Computed values

CaH12IrReY2 (R3m, rhombohedral), gap: HSE06, wavelength: 193, period: 100, width: 30, height: 150 by r²SCAN with the gap of HSE06, with independent particles => film RI at 193 nm 2.86, imaginary part of the film's refractive index at 193 nm 0.92
ZnGaAlGeN4 (I-4) by HSE06 hybrid DFT => V/N 11.1 Å^3/atom
Na3Li2Cu3Ti4O12 (C2/m) by r²SCAN+U => enthalpy of formation -2.46 eV atom⁻¹
zinc-blende BePo (F-43m) by r²SCAN+rVV10 => enthalpy of formation -0.12 eV atom⁻¹
AgCu2O6Sr3 (Cmcm, orthorhombic), gap: own, wavelength: 589, thickness: 50 by r²SCAN+U with independent particles and r²SCAN+U's gap => linear absorption coefficient at a wavelength of 589 nm 3.25 per μm, theoretical maximum solar cell efficiency for a film 50 nm thick 17.0 %, electronic contribution to the relative permittivity at the independent-particle level 7.36
GaNaTe2 (Pna21, orthorhombic) by DD-r²SCANH with spin-orbit coupling => DD-r²SCANH E_g(min. direct) − E_g(fundamental) 0.00 eV
AsCF7O (Cm, monoclinic) by the Bethe-Salpeter equation for an X-ray absorption spectrum (on r²SCAN's bands) => Bethe–Salpeter C 1s photoabsorption cross section at the lowest-energy peak 9.90 Mb
As2Cd3Ga2P2S4Si2 (Pc, monoclinic) by Meep, on r²SCAN with the gap of HSE06 => metalens zone efficiency at 633 nm 80 %
AlO3Ti (C2, monoclinic) by r²SCAN+U => V/N 9.6 Å^3/atom
AgCuSb2Se4 (P21/m, monoclinic) by r2SCAN meta-GGA => magnetization M 0.00 Bohr magnetons per atom
GeO6Si2 (C2, monoclinic), gap: G0W0, wavelength: 589, thickness: 500 by an independent-particle absorption spectrum (r²SCAN, shifted to G0W0's gap) => calculated absorption onset relative to the band gap 0.44 eV, n(589 nm) 1.53, birefringence (λ = 589 nm) 0.008
Sc2H2S (P-3m1), spin-orbit: if heavy by isotropic Eliashberg theory in r²SCAN => isotropic Migdal–Eliashberg critical temperature 0.0 K